DFT results

formula	space group	system	theory	remark	result
amorphous indium-zinc oxide (1:1 In:Zn)	-	H atom (neighbours Zn at 1.58 Å (which has 2 O), In at 2.15 Å (5 O), In at 2.42 Å (4 O); nearest O at 2.51 and 2.52 Å) at an O vacancy with one H 2.0 Å away (charge -1; as H on metal; the missing O was bonded to 1 In and 3 Zn; the metals nearest to the vacant site are In at 1.6 Å, Zn at 1.9 Å, Zn at 2.1 Å, Zn at 2.6 Å and Zn at 3.3 Å)	HSE06 on r2SCAN geometries	such values missed their lab check, which had only other elements; a learned potential made the glass; it may ionize in a larger cell; metals trap two of the electrons, and in HSE06 such forms are almost never as stable as charge +1	²H QCC (C_Q) 0.073 MHz; asymmetry parameter of the nuclear quadrupole interaction 0.11
InP	F-43m	perfect screw dislocation, Burgers vector 1/2⟨110⟩, line along ⟨110⟩, core structure: glide set, reconstructed with a double period, dipole array with cores 20 Å apart	r2SCAN meta-GGA	not checked against measurements	Ec at r0 = b 0.361 eV/Å; total dislocation energy per unit length, core plus elastic 0.667 eV/Å; pre-logarithmic factor of the dislocation elastic energy 0.277 eV/Å; dislocation excess volume per unit length 1.7 Å³/Å
β-Si3N4(0001) with NH2 and NH coverages of 6.0 and 6.0 nm⁻²	-	band of the symmetric N-H stretch of NH2 bonded to Hf (the lower in wavenumber of 2 such; one mode per cell) at the reacting site after the step N-H* + N-Hf(NH2)3* → (N)2Hf(NH2)2* + NH3 (earlier: HfCl4 binds at N-H and loses Cl as HCl, then NH3 replaces the grafted group's Cl with NH2, releasing HCl (three times)), supercell cross-section 1.5 nm²	r2SCAN+rVV10	the product may have lower forms	bond length averaged over the stretching bonds 1.016 Å; Cartesian IFC between the bonded atoms in the bond direction 40.5 eV/Å²
Si2N2O	-	recoiling O atom, sinoite structure, axes c < b < a, bonded to 2 Si, 200-atom cell at 0 K, kicked about 3° off [001], 79° from pointing at a bonded neighbour, on a line that passes 0.2 Å from the O atom 4.8 Å ahead, one trajectory after a recoil of 17.2 eV	RPBE on r2SCAN geometries	not checked against measurements; may be off, as a trajectory didn't conserve energy well	trajectory maximum of E_pot − E_pot(perfect crystal) 12.76 eV
SnO2 glass	-	reaction Sn-O + H2O → Sn-OH + H-O of one molecule with one Sn-O bond, transition state at one 2.05 Å bond chosen for its low TS energy, attacked Sn coordinated by 5 O, leaving O by 3 Sn at 106° and 126° to that bond	r2SCAN+rVV10	a learned potential made the glass; other bonds change too; the attacked bond doesn't fully break	ν_imag (rest of the glass frozen) 103 cm-1; internuclear distance r between the attacked tin and the leaving oxygen 2.23 Å; separation between the Sn under attack and the incoming molecule's O 2.44 Å; O(molecule)–H(transferred) distance 1.16 Å; d(O_leaving–H_transferred) 1.26 Å
AlN	-	Ir replacing Al, spin magnetic moments of 1 and 0 μB in charge states -3 and -4, respectively	DD-r2SCAN	an unsure charge correction	ε(4-/3-) − Ev 6.16 eV; Ec − ε(4-/3-) 0.48 eV
wurtzite BeO	P63mc	Li replacing Be complexed with H in an interstitial position, lowest-energy structure taken separately for each charge	DD-r2SCAN	the pair may not be bound; not checked against measurements	ε(2-/0) − Ev 7.62 eV; ∂(ε(0/-2) − E_VBM)/∂P 18 meV/GPa; d(EC − ET)/dp, 0/-2 level 33 meV/GPa
monoclinic HfO2	P21/c	Ca on Hf's site next to Nb on Hf's site, charge 0, spin 1/2, about C1 symmetry, nucleus: Nb with 7 O at 1.86 to 2.32 Å, part of the defect, 3.73 Å from the atom with the most spin	PBEsol on HSE06 geometries	not checked against measurements; this charge is never the stable one	⁹³Nb NQCC -70.7 MHz
amorphous indium-zinc oxide (1:5 In:Zn)	-	O atom (bonded to 1 In and 3 Zn; 3.91 Å from the defect) at interstitial H (charge +1; as a hydroxyl; nearest metals Zn at 2.3 Å, Zn at 2.4 Å, Zn at 2.6 Å, Zn at 2.7 Å and Zn at 2.8 Å)	r2SCAN meta-GGA	not checked against measurements; a learned potential made the glass; includes a lasting rearrangement of the glass; without the cell's charged background, about 0.2 eV higher per unit of positive charge; with the core hole its sign may differ	initial-state oxygen 1s core-electron binding energy minus its mean value in the film without defects 0.09 eV; ΔEB(O 1s, initial state) with respect to the same site in the defect-free cell 0.01 eV
a shorted capacitor of tetragonal (P4mm) PbZr0.5Ti0.5O3 (001) between Rh-ended RhAl(001) electrodes	-	17 cation planes thick, ending in PbO, ordered alloy, CsCl-type RhAl strained to fit the film, abrupt single-domain model, planes counted from the interface that the polarization points away from	r2SCAN+rVV10	not checked against measurements; the electrode is strained by up to 5.2%	out-of-plane polar displacement of cations relative to anions in cation layer 13 0.47 Å; out-of-plane polar displacement of cations relative to anions in cation layer 14 0.35 Å; out-of-plane polar displacement of cations relative to anions in cation layer 15 0.45 Å; out-of-plane polar displacement of cations relative to anions in cation layer 16 0.37 Å; out-of-plane polar displacement of cations relative to anions in cation layer 17 0.26 Å
V_OH defect (one H inside an O vacancy) in a-In-Sn-Zn-O with In:Sn:Zn = 1:1:1	-	mean over sites, Fermi level at the conduction band minimum, against ½O2 and ½H2	DD-PBE0	a learned potential made the glass; not checked against measurements	defect formation energy, q = +1 3.25 eV
ZrB2	P6/mmm	F in an interstitial position, energetically preferred site, F with 3 Zr and 8 B neighbors, referenced to F2 gas	PBEsol on rescaled r2SCAN geometries	not checked against measurements	dissolution energy neglecting zero-point vibrations 2.90 eV; solution energy including r2SCAN zero-point energy 2.96 eV
interstitial H near the interface of SiO2 on the polar faces of 4H-SiC (model 3)	-	1.7 Å into the 4H-SiC from interface 1, the Si face, (0001), of 4H-SiC against SiO2, bonded to 1 C at charge +1, bonded to 3 Si at charge -1	TASK	one site in one model; shallow levels aren't counted	most stable defect charge state at the valence-band edge of 4H-SiC 1 e; stable charge state at the CBM of 4H-SiC -1 e
bare p(2×2)-reconstructed Si0.5Ge0.5(100) surface with buckled dimers	-	one impact of a neutral 50 eV Ar atom, θ = 75°, impact parameters 1.37 Å to Ge at 1.4 Å below the top and 1.78 Å to Si at 0.9 Å below the top, T = 0 K, depth z positive into the slab from the highest host atom, z < 0 above it	r2SCAN molecular dynamics	one trajectory, not a mean	substrate kinetic energy Ek at 0.8 fs 0.00 eV; substrate kinetic energy Ek at 5 fs 0.00 eV; substrate kinetic energy Ek at 9.2 fs 0.00 eV; substrate kinetic energy Ek at 13.4 fs 0.00 eV; substrate kinetic energy Ek at 17.6 fs 0.00 eV; substrate kinetic energy Ek at 21.8 fs 0.00 eV
amorphous 3:1:1 indium-gallium-zinc oxide	-	O atom (bonded to 4 In; 3.88 Å from the defect) at interstitial H (charge -1; as a hydroxyl; nearest metals Zn at 2.3 Å, In at 2.4 Å, In at 2.5 Å, In at 3.0 Å and In at 3.2 Å)	HSE06 on r2SCAN geometries	such values missed their lab check; a learned potential made the glass; it may ionize in a larger cell; metals trap two of the electrons, and in HSE06 such forms are almost never as stable as charge +1	¹⁷O C_Q -2.72 MHz
otherwise clean GaAs(111)A-2x2	-	reaction Cl* + H* → HCl(g) (recombinative desorption) at two bonded surface atoms (Ga-Cl and As-H), periodic surface cell, 1.66 nm²	r2SCAN+rVV10	-	qB(reacting Ga, TS) 0.81 e; qB(reacting As, TS) -0.59 e; qB(reacting H, TS) 0.20 e; qB(reacting Cl, TS) -0.53 e
isolated Co adatom on Ru(0001) with 25% Ga in the top layer	-	-	DFT (PBEsol)	the same calculation in r2SCAN+rVV10 missed its lab check on metal adatoms; the added element's arrangement is assumed	adatom adsorption energy E_ads (gas-phase atom as zero, negative if bound) -4.632 eV
amorphous 5:1:6 indium-gallium-zinc oxide	-	In atom (bonded to 6 O; 2.70 Å from the defect) at an O vacancy holding two H (charge +2; as one H on metal and a hydroxyl; the missing O was bonded to 4 Zn; nearest metals Zn at 1.9 Å, Zn at 1.9 Å, Zn at 2.0 Å, Zn at 2.0 Å and Ga at 3.6 Å)	HSE06 on r2SCAN geometries	such values missed their lab check, which had only other elements; a learned potential made the glass	QCC C_Q for In-115 170 MHz
gas-phase protolysis Pt(MeCp)(CH3)(NH2)2 + NH3 → Pt(MeCp)(NH2)3 + CH4	-	-	ωB97X-D3(BJ)	a ground state's spin is unsure	reaction entropy ΔSr (298 K, 1 bar) -14.8 J/(mol K); zero-point energy correction to the reaction enthalpy 0.6 kJ/mol
Si(100)-(2×1), with one OH and one H on each dimer, and every OH on the same side of the row, after 3.4 exchanges per nm² of OH for Cl	-	one impact of a neutral 25 eV Ar atom, perpendicular incidence, path 1.39 Å from Cl lying 1.9 Å above the top and 1.74 Å from Si lying 0.1 Å below the top, slab temperature 0 K	r2SCAN molecular dynamics	not checked against measurements; a longer run might end differently; one trajectory, not a mean	number of original slab bonds still broken between the remaining atoms after relaxation 2; bond formation count in the slab between the remaining atoms, after relaxing 1
LaAlO3 glass	-	reaction Al-O + NH3 → Al-NH2 + H-O of one molecule with one Al-O bond, minimum encountered when sampling such bonds	PBE0-D3(BJ) on r2SCAN+rVV10 geometries	the same calculation in r2SCAN+rVV10 missed its lab check on reaction energies; a learned potential made the glass; the search is unsure in glasses with a metal	overall reaction energy from the free gas molecule and guest-free glass to the product (negative if downhill) -0.27 eV
Hf(NH3)Br on the Hf/N-terminated (100) surface of HfN	-	-	rev-vdW-DF2	-	adsorbate net charge from Bader charge analysis 0.07 e; work function change upon adsorption at one adsorbate per 1.03 nm² -0.58 eV; highest adsorbate normal-mode frequency (harmonic approximation) 3407 cm-1
SiO2(101) (α-cristobalite, OSiMe3: 2.4 nm⁻², OH: 2.4 nm⁻²)	-	C atom (in a molecule with no bond to the surface; bonded to 2 H, N and C) of intact adsorbed (3-aminopropyl)triethoxysilane, adsorption density 0.61 nm⁻²	r2SCAN+rVV10	one of several forms of this termination	bonded C–H distance 1.09 Å; bonded C–N distance 1.46 Å; bond length d(C-C) 1.52 Å; height h above the top non-H atom of the adsorbate-free slab -0.9 Å
amorphous InGaZnO4 surface model (OH coverage = 6.9 nm⁻²)	-	band of the Si-O stretch of O bonded to Ga and Si (one mode per cell) at the reacting site before the step O-H* + O-SiH2(NEt2)* → (O)2SiH2* + HNEt2 (earlier: SiH2(NEt2)2 binds at O-H and loses NEt2 as HNEt2), supercell cross-section 1.2 nm²	r2SCAN+rVV10	not checked against measurements; one small patch, and a learned potential made the glass	per-cell infrared absorption intensity for light polarized normal to the surface 16 km/mol
Al0.75Sc0.25N, layered hexagonal, buckling suppressed by constraint, cation-site dopants Zn (2.08%) and Hf (2.08%)	-	stress-free, Al34Sc12HfZnN48 SQS supercell, one configuration	r2SCAN meta-GGA	not checked against measurements	unit-cell dimension a 3.408 Å; lattice constant c 4.287 Å
bare buckled-dimer Ge(100)-p(2×2) + Br (6.3 nm⁻²)	-	recoil ejection of Br from the surface, Br recoil perpendicular to and away from the surface, outermost site, 1 Br–Ge surface bond, cell area 1.28 nm², 0 K	r2SCAN molecular dynamics	not checked against measurements	estimated outward kinetic energy of the ejected Br atom after a recoil of 3.941 eV 0.21 eV; estimated outward kinetic energy of the ejected Br atom after a recoil of 4.702 eV 1.06 eV
bilayer of GaSe-type Ga2SeTe (Se-Ga-Ga-Te from the bottom) on ZrSe2 in AbC BaaB stacking	-	stacking listed bottom to top, anions in uppercase, layers strained to a common in-plane lattice constant	rev-vdW-DF2	not checked against measurements; rough, as the gap is nearly or fully closed	electrostatic potential of the top vacuum region relative to the bottom one 360.8 mV; interlayer shear mode (SM) frequency for rigid layers 11.8 cm-1; LB mode frequency (rigid-layer approximation) 26.8 cm-1
ScAl	Pm-3m	dissolved Ti, rich limits set by the pure elements or spontaneous vacancies, ignoring other compounds	PBEsol on r2SCAN geometries	the same calculation in r2SCAN missed its lab check; this route is in doubt	activation energy for Sc-vacancy-mediated diffusion at equilibrium under Sc-rich conditions, referenced to the most stable site 3.88 eV; equilibrium activation energy Q for diffusion via Al vacancies in the Sc-rich limit, measured from its lowest-energy site 3.41 eV; equilibrium activation energy Q for diffusion via Sc vacancies in the Al-rich limit, measured from its lowest-energy site 2.06 eV; activation energy for Al-vacancy-mediated diffusion at equilibrium under Al-rich conditions, referenced to the most stable site 5.33 eV
HfZrO4	Pc	Sr on Hf's site next to Sr on Hf's site, polar orthorhombic phase, Hf and Zr in alternate (001) planes, charge -1, spin 1/2, about C1 symmetry, nucleus: Sr with 8 O at 2.22 to 2.70 Å, part of the defect, 2.28 Å from the atom with the most spin	PBEsol on HSE06 geometries	this charge is never the stable one; the isotropic part lacks core polarization	isotropic hyperfine interaction constant A_iso for ⁸⁷Sr -15.2 MHz; axial part (A∥ − A_iso)/2 of the ⁸⁷Sr hyperfine interaction -8.51 MHz
the reaction Si3H8* → SiH3SiH2* + SiH3* on Si-terminated C54-TiSi2(111) precovered with 1.7 C6H6 per nm²	-	1.82 nm² cell	rev-vdW-DF2	this method missed its lab check on clean surfaces' barriers; a pose with a barely broken bond is lower; an adsorbed state may be short-lived; it may split as it lands	transition-state energy relative to the adsorbed reactant 0.59 eV
Nb at an Pd site in a-Pd80Si20	-	arithmetic mean over sites	RPBE on r2SCAN geometries	not checked against measurements; a learned potential made the glass; some hops differ from the host atom's; sites were chosen for an easy hop of the host's atom	binding energy with an adjacent palladium vacancy, positive when binding is favorable -0.13 eV
amorphous silicon oxyfluoride (SiOF) whose F atomic fraction is 7% (represented by Si36F8O68)	-	reaction Si-O + H2S → Si-SH + H-O of one molecule with one Si-O bond, at the TS for cleavage of one typical Si–O bond (length 1.61 Å, Si–O–Si angle 168°, Si center bound to 4 O, departing O to 2 Si)	r2SCAN+rVV10	the glass is a bond-switching model	internuclear distance r between the attacked silicon and the leaving oxygen 1.94 Å; separation between the Si under attack and the incoming molecule's S 2.33 Å; S(molecule)–H(transferred) distance 1.99 Å; d(O_leaving–H_transferred) 1.01 Å